DFT (r2SCAN) gives Al$_2$Pt$_3$Co (Cm) a magnetization M of 0.3 μB per atom.